First-principles data

compound	symmetry	system	theory	remark	result
InN	P6_3mc, hexagonal	I3 (T2) fault on the (0001) plane	r²SCAN	-	normal displacement across the fault (positive for expansion) 0.038 Å; electron potential energy discontinuity at the fault, positive if higher on the cation-face side -0.190 eV
InP	F-43m, cubic	intrinsic SF on (111)	r²SCAN	-	normal displacement across the fault (positive for expansion) 0.017 Å; electron potential energy discontinuity at the fault, positive if higher on the cation-face side 0.030 eV
InAs	F-43m, cubic	(110) antiphase boundary, translated parallel to the fault from the ideal position, compressed 3% perpendicular to it at constant stress, mechanical work included	r²SCAN	-	normal displacement across the fault (positive for expansion) 0.032 Å
Zr	P63/mmc	I1 stacking fault on (0001), under 3% compressive strain along the plane's normal, counting the work against that constant stress	r²SCAN	rough	normal displacement across the fault (positive for expansion) 0.03 Å
RhAl	Pm-3m, cubic	(110) antiphase boundary, strain ε⊥ = −3% (compressive), shift vector 1/2[1-11], after in-plane sliding from the ideal registry, incl. work against constant stress σ⊥	r²SCAN	rough	normal displacement across the fault (positive for expansion) 0.19 Å
FeAl	Pm-3m, cubic	(112) antiphase boundary, displacement vector 1/2[11-1]	r²SCAN	rough	normal displacement across the fault (positive for expansion) 0.09 Å
Si	Fd-3m, cubic	three-layer (111) twin lamella, for the two interfaces together	r²SCAN	-	normal displacement across the fault (positive for expansion) 0.033 Å
Sc	P6_3/mmc, hexagonal	(0001) extrinsic stacking fault	r²SCAN	rough	normal displacement across the fault (positive for expansion) 0.17 Å